Computed values

1. AlNi3Te4Br4 [P1]: r2SCAN+D3(BJ) (remark: doubtful: it includes the strain energy of another functional's geometry) formation energy referenced to the C2/m phases of NiTeBr and AlTeBr 25.40 meV per atom